First-principles data

Formula	Space group	Functional	Result
La2Pt3AgGa4	P-4m2	r²SCAN	ε_1 at 633 nm -7.4; ε_2 at 633 nm 13
trigonal NaMg2RhH8	P-3m1, #164	r²SCAN	E_hull 36 meV/atom; cohesive energy 2.68 eV per atom; mass density 2.44 g/cm³
cubic Y6Mg23Au	Fm-3m, #225	r²SCAN	Im ε_inter at ħω = 3 eV 8.0; Im ε_inter at ħω = 5 eV 2.8
orthorhombic ZrTaNb	Imma, #74	r²SCAN	unscreened plasma frequency 3.86 eV; Fermi velocity v_F (rms) 2.54 ×10⁵ m/s; bulk resistivity × electron mean free path 9.07 ×10⁻¹⁶ Ω m²; minimum plasma energy ħω_p 3.37 eV; highest plasma frequency ω_p in any direction 4.24 eV; ρλ along the most favorable axis 7.52 ×10⁻¹⁶ Ω m²
monoclinic K2Dy2PaS6	C2/m, #12	r2SCAN+rVV10	mean atomic volume 28 Å3/atom
BaCaPCl	R3m	HSE06	computed direct gap E_g^dir 2.16 eV; computed band gap with SOC 1.98 eV
Li5VO(PO4)2	Ibam	r2SCAN+U	computed direct gap E_g^dir 1.42 eV
orthorhombic Rb2TlHgCl5	Cmcm, #63	r2SCAN+rVV10	electric field gradient (EFG) V_zz at rubidium nuclei -2.97 ×10²¹ V/m²; quadrupole asymmetry parameter for rubidium 0.38; magnitude of C_Q(Rb) 9.58 MHz; max. NQR freq. (Rb) 4.91 MHz; electric field gradient (EFG) V_zz at thallium nuclei 7.25 ×10²¹ V/m²; quadrupole asymmetry parameter for thallium 0.02
YTa2B6	P6/mmm	r²SCAN	ΔE_f -0.7 eV per atom
monoclinic CeAg3Br7	Cm, #8	r2SCAN+rVV10	hole effective mass along a* 0.97 m_0; b-axis hole effective mass 1.2 m_0; effective hole mass along the crystallographic c axis 21 m_0
orthorhombic Y3TaB7	Cmcm, #63	r²SCAN	unscreened plasma energy of the conduction electrons 2.47 eV; smallest principal Drude plasma energy ħω_p 1.75 eV; first (lowest) plasmon energy 18.47 eV; solar-weighted absorptance of an optically thick sample 53 %; T_vis of a 10 nm film 36 %; hyperbolic bandwidth 0.00 eV
triclinic CdSn2F6·6H2O	P-1, #2	r2SCAN + spin-orbit coupling	valence-band spin splitting 0.00 meV; valence-band linear Rashba/Dresselhaus spin-splitting coefficient 0.00 eV Å; spin splitting of the conduction band 0.00 meV; spin-splitting coefficient α for conduction electrons 0.00 eV Å
orthorhombic Ba2SnN2	Cmce, #64	r²SCAN	5p-projected electron count per Ba site in the occupied bands 5.9; normalized first moment of the occupied Ba 5p projected density of states about E_F -12.90 eV; 5s-projected electron count per Sn site in the occupied bands 1.4; normalized first moment of the occupied Sn 5s projected density of states about E_F -7.24 eV; 5p-projected electron count per Sn site in the occupied bands 2.0; normalized first moment of the occupied Sn 5p projected density of states about E_F -2.77 eV
orthorhombic Y3MnS6	Cmc21, #36	r²SCAN	modulus of rigidity 23.6 GPa; E 63.3 GPa; Poisson's coefficient ν 0.34; mass density 3.73 g/cm³; bulk modulus (K) 67.4 GPa; A^U 1.4
tetragonal Cu2HgMnSe4	I-42m, #121	r²SCAN	electronic DOS at the Fermi energy 0.37 per eV per atom
tetragonal BaRh2GaP	I4mm, #107	r²SCAN	4p-projected electron count per Ga site in the occupied bands 2.3; normalized first moment of the occupied Ga 4p projected density of states about E_F -2.68 eV; 3p-projected electron count per P site in the occupied bands 3.7; normalized first moment of the occupied P 3p projected density of states about E_F -4.35 eV